DFT results

With HSE06, we obtain for Si dangling bond back-bonded to two Si and one O near the interface of the HfO₂/SiO₂/Si(001) stack (0.6 Å into the Si from interface 1, the upper (001) face of Si against SiO2, total charge 0, reaction: Si• + HCl → Si-Cl + H) (remark: one path at one site in one model; not checked against measurements) a reaction energy from isolated reactants to isolated products of 0.74 eV.